At the N12 level, the (010) surface plane of W$_{2}$Si (space group #70) (4.2 Å thick layer) shows an electronic density of states near the Fermi level (within about 0.2 eV) of 0.692 states/eV per atom. According to DFT-r2SCAN, MoScB$_{2}$ (space group #38) has an electronic density of states near the Fermi level (within about 0.2 eV) of 0.353 states/eV per atom and a mean Fermi speed of 4.603 10⁵ m/s. At the DFT-PBEsol level, the (110) surface plane of half-Heusler BiNiHo (4.5 Å thick layer) (remark: doubtful) shows an electronic density of states near the Fermi level (within about 0.2 eV) of 1.844 states/eV per atom and a spin polarization near E$_{F}$ of -74.92 %. At the r²SCAN+SOC level, the (11$\bar{2}$0) surface plane of Ti$_{3}$HfC$_{2}$As$_{2}$ (space group #156) (4.8 Å thick layer) shows an electronic density of states near the Fermi level (within about 0.2 eV) of 0.400 states/eV per atom. At the DFT-r2SCAN level, the (100) surface plane of SnRh$_{2}$Y (space group #139) (4.5 Å thick layer) shows an electronic density of states near the Fermi level (within about 0.2 eV) of 0.471 states/eV per atom. At the DFT-r2SCAN level, the (100) surface plane of Co$_{5}$Nb (space group #65) (3.6 Å thick layer) shows an electronic density of states near the Fermi level (within about 0.2 eV) of 0.830 states/eV per atom, a spin polarization near E$_{F}$ of -28.46 % and a highest spin moment of any atom of 1.919 μB. According to DFT-r2SCAN, the (110) surface plane of Al$_{3}$CoRhIr (space group #99) (4.2 Å thick layer) (remark: doubtful) has an electronic density of states near the Fermi level (within about 0.2 eV) of 0.533 states/eV per atom. At the MS1 level, a (0001) film of Co (about 10 Å thick, with Ir for the outermost Co) shows an electronic density of states near the Fermi level (within about 0.2 eV) of 0.914 states/eV per atom, a spin polarization near E$_{F}$ of -22.14 % and a highest spin moment of any atom of 1.865 μB. At the DFT-HSE06 level, the (11$\bar{2}$0) surface plane of Ru (space group #166) (6.7 Å thick layer) shows an electronic density of states near the Fermi level (within about 0.2 eV) of 0.866 states/eV per atom. At the DFT-HSE06 level, a (001) film of Ir$_{2}$Mo (thickness ≈ 11 Å, indexed as {0001} in the underlying hexagonal cell, Rh substituted for the outermost Ir) shows an electronic density of states near the Fermi level (within about 0.2 eV) of 0.727 states/eV per atom. At the rSCAN level, the (110) surface plane of Heusler GaMnCo$_{2}$ (8.0 Å thick layer) shows an electronic density of states near the Fermi level (within about 0.2 eV) of 0.755 states/eV per atom, a spin polarization near E$_{F}$ of -27.07 % and a highest spin moment of any atom of 3.470 μB. According to optB88-vdW, a (11-20) film of CuSr (~8 Å thick, outermost Cu replaced by Au) has an electronic density of states near the Fermi level (within about 0.2 eV) of 0.514 states/eV per atom. According to DFT-r2SCAN, the (100) surface plane of tetragonal Rh$_{2}$MnSb (4.1 Å thick layer) has an electronic density of states near the Fermi level (within about 0.2 eV) of 0.579 states/eV per atom, a spin polarization near E$_{F}$ of 11.01 % and a highest spin moment of any atom of 4.362 μB. At the DFT-PBEsol level, the (110) surface of PtAu (space group P4/nmm) (7.9 Å film) shows an electronic density of states near the Fermi level (within about 0.2 eV) of 0.885 states/eV per atom. At the DFT (LDA) level, the (10$\bar{1}$1) surface plane of Ba$_{2}$N (space group #166) (16.8 Å thick layer) shows an electronic density of states near the Fermi level (within about 0.2 eV) of 0.627 states/eV per atom. According to DFT (LDA), Ag$_{3}$Mg$_{4}$Ge (space group #166) has an electronic density of states near the Fermi level (within about 0.2 eV) of 0.293 states/eV per atom. At the DFT-r2SCAN level, the (110) surface of Zr2Ti2CrN5 (space group I4mm) (8.7 Å film) (remark: not the ground state) shows an electronic density of states near the Fermi level (within about 0.2 eV) of 0.310 states/eV per atom, a spin polarization near E$_{F}$ of -17.31 % and a highest spin moment of any atom of 3.021 μB. At the SOGGA level, the (110) surface of Sc2AgGa (space group P4/mmm) (4.7 Å film) shows an electronic density of states near the Fermi level (within about 0.2 eV) of 1.243 states/eV per atom. At the vdW-DF-C09 level, RuNiCaGe$_{2}$ (space group #119) shows an electronic density of states near the Fermi level (within about 0.2 eV) of 0.385 states/eV per atom. At the DFT-HSE06 level, the (100) surface of FePt3Ga (space group C2/c) (6.5 Å film) shows an electronic density of states near the Fermi level (within about 0.2 eV) of 0.251 states/eV per atom and a highest spin moment of any atom of 3.711 μB. According to HSE12s, CrNbCN (space group R3m) has an electronic density of states near the Fermi level (within about 0.2 eV) of 0.133 states/eV per atom, a spin polarization near E$_{F}$ of -99.99 % and a highest spin moment of any atom of 2.430 μB. At the DFT-HSE06 level, the (11$\bar{2}$0) surface plane of NiPt$_{2}$PdGe$_{2}$ (space group #156) (4.0 Å thick layer) shows an electronic density of states near the Fermi level (within about 0.2 eV) of 0.266 states/eV per atom. According to DFT-HSE06, HfNbCSn (space group #186) has an electronic density of states near the Fermi level (within about 0.2 eV) of 0.441 states/eV per atom. According to DFT-HSE06, Nb$_{3}$TaTi (space group #12) has an electronic density of states near the Fermi level (within about 0.2 eV) of 1.129 states/eV per atom.